formula  symmetry  system  functional  remark  result
ordered Sc0.5Al0.5N  I4_1/amd  4 GPa  PBEsol  without LO-TO splitting  maximum zone-center phonon frequency (no LO-TO splitting) 645 1/cm
Y3AgZn2  P4/mmm  -  r2SCAN  -  computed bandgap 0.0 eV
HgPb2ICl3  Cm  -  vdW-DF2  -  atomic volume 39 Å³ per atom
Ti3Ni  P4/mmm  -  PBEsol  -  ρ_ab (phonon-limited, 300 K) 42.78 μΩ-cm; phonon-limited resistivity along the c axis at 300 K 54.56 μΩ-cm; electronic MFP λ_e (T = 300 K) 2.497 nm
BaAg2Sn3  P6/mmm  -  PBEsol  -  B_0 56 GPa
MnP-type vanadium monosulfide  -  (001) in-plane biaxial strain of -1%  r2SCAN  without LO-TO splitting  maximum zone-center phonon frequency (no LO-TO splitting) 412 1/cm
Cs2PbF6  P-3m1  -  PBEsol  doubtful  hole effective mass (harmonic mean over directions) 8.214 m₀
O1-NiO2  P-3m1  -1.6% uniaxial strain along [1-100]  rVV10  doubtful: it relaxed to a cell whose proportions differ from the given one's by over 8%; without LO-TO splitting  maximum zone-center phonon frequency (no LO-TO splitting) 619 1/cm
Y2ZnGa  Amm2  -  PBEsol  -  formation energy per atom -0.5 eV atom⁻¹
Sr2CaO3  P-3m1  -  HLE17  -  hole effective mass (harmonic mean over directions) 1.059 m₀
Y6SbAs3Se2  C2  -  r2SCAN  -  unit-cell parameter a 7.188 angstrom; lattice parameter b 12.47 angstrom; lattice constant c 7.180 angstrom; ρ_calc 5.678 g/cm3; average nearest-neighbor distance 2.888 angstrom; β (conventional cell) 109.4 degrees
NaCoF6  R-3  at the lattice parameters of NaIrF6  r2SCAN  -  DOS near E_F (about ±0.2 eV) 0.654 states/eV per atom; near-E_F spin polarization -100 %